crystal, case, theory, remark, result
polar orthorhombic (Pca21) ZrO2 with Ca on 3.12% of the cation sites and compensating vacancies on 1.56% of the O sites, "(001) film at -1% biaxial strain, one quasi-random Zr31CaO63 cell, lowest unconstrained path found for polarization reversal in 32 formula units", HSE06 on r2SCAN+rVV10 geometries, -, calculated energy gap (at the transition state) 5.50 eV
Er-substituted m-phase ZrO2 (P21/c) with an Er cation fraction of 6.25% and a compensating O-vacancy fraction of 1.56%, "clamped to the polar phase's (111) plane at +2% biaxial strain, in its own lowest orientation, one quasi-random Zr30Er2O63 cell", HSE06 on r2SCAN+rVV10 geometries, not checked against measurements; 4f levels left out, calculated energy gap (counting any defect levels) 5.12 eV
rock salt ZnO with uncompensated vacancies on 6.25% of the O sites, "stress-free, Zn48O45 cell", HSE06 on r2SCAN+rVV10 geometries, this method missed its lab check; an electronic state is unsure, calculated energy gap (counting any defect levels) 0.96 eV
rock salt GaN with Zn on 4.17% of the cation sites and O on 4.17% of the anion sites, "stress-free, one quasi-random Ga46Zn2N46O2 cell", HSE06 on r2SCAN+rVV10 geometries, this method missed its lab check, calculated energy gap (counting any defect levels) 1.96 eV
180-degree domain wall lying in (100) in ferroelectric Pca21 HfO2, "with the tetragonal pattern kept and the polar layers in register, at +2% biaxial strain across the polar axis", HSE06 on r2SCAN+rVV10 geometries, not checked against measurements, "calculated energy gap (of a single domain, on the supercell's k-mesh) 6.10 eV; calculated energy gap (with the walls, on the supercell's k-mesh) 6.03 eV; VBM shift relative to a single domain 0.03 eV; ΔEc relative to a single domain -0.04 eV"
Sr-substituted m-phase HfO2 (P21/c) with a Sr cation fraction of 6.25% and a compensating O-vacancy fraction of 3.12%, "clamped to the polar phase's (001) plane at -2% biaxial strain, in its own lowest orientation, one quasi-random Hf30Sr2O62 cell", PBEsol, not checked against measurements, calculated energy gap (counting any defect levels) 3.57 eV
Ti-doped monoclinic Hf0.5Zr0.5O2 (P21/c) with 3.12% of cation sites substituted, "stress-free, one quasi-random Zr16Hf15TiO64 cell", HSE06, not checked against measurements, calculated energy gap (counting any defect levels) 4.72 eV
24-formula-unit anatase TiO2 cell containing 2 Y_Ti and 1 oxygen vacancy (V_O), "lowest arrangement found, stress-free, space group Pm", HSE06 on r2SCAN+rVV10 geometries, not checked against measurements, calculated energy gap 3.68 eV
"stack of α-In2Se3-type In2S3 (fourfold side up), α-In2Se3-type In2S3 (fourfold side down) and α-In2Se3-type In2S3 (fourfold side up) (bottom to top) in AcBbA BcCaB CbAaC stacking", "sites lettered from the bottom, anions in capitals", HSE06 on r2SCAN+rVV10 geometries, not checked against measurements, calculated energy gap 1.78 eV
tetragonal (P42/nmc) Hf0.5Zr0.5O2 with Pb on 3.12% of the cation sites and compensating vacancies on 1.56% of the O sites, "stress-free, one quasi-random Zr16Hf15PbO63 cell", HSE06 on r2SCAN+rVV10 geometries, not checked against measurements, calculated energy gap (counting any defect levels) 4.41 eV
antipolar Pbca phase of ZrO2 with 6.25% Ti substitution on the cation sublattice, "clamped to the polar phase's (111) plane at +3% biaxial strain, in its own lowest orientation, one quasi-random Zr30Ti2O64 cell", r2SCAN+rVV10, not checked against measurements, calculated energy gap (counting any defect levels) 3.24 eV
La/Ta co-doped tetragonal Hf0.5Zr0.5O2 (P42/nmc) with 6.25% La and 6.25% Ta on the cation sites, "stress-free, one quasi-random Hf14Zr14La2Ta2O64 cell", HSE06 on r2SCAN+rVV10 geometries, not checked against measurements, calculated energy gap (counting any defect levels) 5.45 eV
perovskite phase of GdScO3, "(001) film at +3% biaxial strain, space group Cc", PBEsol, not checked against measurements; 4f levels left out, calculated energy gap 4.28 eV
polar orthorhombic HfO2 (space group 29) with cation-site Al at 12.5% and compensating O vacancies on 3.12% of the O sublattice, "(001) film at +2% biaxial strain, one quasi-random Hf28Al4O62 cell", HSE06 on r2SCAN+rVV10 geometries, not checked against measurements; a more distorted form of the stress-free polar phase is lower, calculated energy gap (counting any defect levels) 5.46 eV
antipolar o-HfO2 (Pbca) with 9.38% Mg cation substitution compensated by 4.69% vacancies on the O sublattice, "stress-free, one quasi-random Hf29Mg3O61 cell", r²SCAN, not checked against measurements, calculated energy gap (counting any defect levels) 4.64 eV
Ce-doped tetragonal HfO2 (P42/nmc) with 6.25% of the cation sites substituted, "clamped to the polar phase's (001) plane at 0% biaxial strain, in its own lowest orientation, one quasi-random Hf30Ce2O64 cell", LDA, not checked against measurements, calculated energy gap (counting any defect levels) 2.46 eV
polar orthorhombic (Pca21) Hf0.5Zr0.5O2 with Be on 3.12% of the cation sites and compensating vacancies on 1.56% of the O sites, "stress-free, one quasi-random Zr16Hf15BeO63 cell", HSE06, not checked against measurements, calculated energy gap (counting any defect levels) 5.49 eV
antipolar o-ZrO2 (Pbca) with 3.12% Ba cation substitution compensated by 1.56% vacancies on the O sublattice, "clamped to the polar phase's (111) plane at +2% biaxial strain, in its own lowest orientation, one quasi-random Zr31BaO63 cell", HSE06 on r2SCAN+rVV10 geometries, not checked against measurements, calculated energy gap (counting any defect levels) 5.23 eV
planar-constrained hexagonal h-Ga0.75Sc0.25N with 8.33% of the cations replaced by La, "stress-free, one quasi-random Ga32Sc12La4N48 cell", HSE06 on r2SCAN+rVV10 geometries, this method missed its lab check, calculated energy gap (counting any defect levels) 2.40 eV
polar orthorhombic HfO2 (space group 29) with cation-site Ba at 3.12% and compensating O vacancies on 1.56% of the O sublattice, "stress-free, one quasi-random Hf31BaO63 cell, uniform polarization reversal through the tetragonal structure", HSE06 on r2SCAN+rVV10 geometries, -, calculated energy gap (at the transition state) 5.62 eV
perovskite SrTiO3 with 2 La for Sr and 2 Al for Ti in 8 formula units, "one quasi-random cell, stress-free, space group Cm", PBEsol, not checked against measurements, calculated energy gap 1.92 eV
"antipolar orthorhombic Hf0.5Zr0.5O2 (space group Pbca) in which gadolinium and gallium substitute for 3.12% and 3.12% of the cations, respectively, and 1.56% of the oxygen sites are left empty to compensate", "stress-free, one quasi-random Hf15Zr15GdGaO63 cell", LDA, not checked against measurements; 4f levels left out, calculated energy gap (counting any defect levels) 3.73 eV
zinc blende GaN with Zn on 12.5% of the cation sites and Mo on 4.17% of the cation sites, "stress-free, one quasi-random Ga40Zn6Mo2N48 cell", HSE06 on r2SCAN+rVV10 geometries, this method missed its lab check, calculated energy gap (counting any defect levels) 1.33 eV
antipolar o-Hf0.5Zr0.5O2 (Pbca) with 18.8% Dy cation substitution compensated by 4.69% vacancies on the O sublattice, "stress-free, one quasi-random Hf13Zr13Dy6O61 cell", r2SCAN+rVV10, not checked against measurements; the antipolar phase is strongly distorted; a more distorted form of the stress-free antipolar phase is lower; 4f levels left out, calculated energy gap (counting any defect levels) 4.25 eV
w-AlN:Gd with Gd at 16.7% of cation sites, "(0001) film at +2% biaxial strain, one quasi-random Al40Gd8N48 cell", HSE06 on r2SCAN+rVV10 geometries, this method missed its lab check; 4f levels left out, calculated energy gap (counting any defect levels) 4.31 eV
polar orthorhombic (Pca21) ZrO2 with Si on 3.12% of the cation sites, "stress-free, one quasi-random Zr31SiO64 cell, uniform polarization reversal with oxygen crossing the cation planes, through Pbcm", HSE06 on r2SCAN+rVV10 geometries, -, calculated energy gap (at the transition state) 5.34 eV
planar-constrained hexagonal h-AlN with 33.3% of the cations replaced by Sc, "clamped to the wurtzite phase's (0001) plane at +2% biaxial strain, one quasi-random Al32Sc16N48 cell", PBEsol, the same calculation in HSE06 missed its lab check, calculated energy gap (counting any defect levels) 1.34 eV
Ruddlesden-Popper form of Sr2TiO4, "(001) film clamped to the lattice of SrVO3, space group I4/mmm", DD-PBE0 on r2SCAN+rVV10 geometries, not checked against measurements, calculated energy gap 3.91 eV
w-GaN:Y with Y at 33.3% of cation sites, "(0001) film at +3% biaxial strain, one quasi-random Ga32Y16N48 cell", HSE06 on r2SCAN+rVV10 geometries, this method missed its lab check, calculated energy gap (counting any defect levels) 2.66 eV
"wurtzite AlN with 50% Sc on the cation sublattice, the Sc atoms filling neighboring basal planes in turn", "stress-free, Al24Sc24N48 cell, lowest unconstrained path found for polarization reversal in 48 formula units", HSE06 on r2SCAN+rVV10 geometries, -, calculated energy gap (at the transition state) 3.99 eV
polar orthorhombic Hf0.5Zr0.5O2 (space group 29) with cation-site Sc at 6.25% and compensating O vacancies on 1.56% of the O sublattice, "clamped to the polar phase's (001) plane at +3% biaxial strain, in its own lowest orientation, one quasi-random Hf15Zr15Sc2O63 cell", LDA, not checked against measurements, calculated energy gap (counting any defect levels) 3.49 eV
"wurtzite Al0.75Sc0.25N alloyed with Ca and Zr at 4.17% and 4.17% of the cation sites, respectively", "stress-free, one quasi-random Al32Sc12Zr2Ca2N48 cell, uniform polarization reversal through the layered hexagonal structure", HSE06 on r2SCAN+rVV10 geometries, -, calculated energy gap (at the transition state) 2.90 eV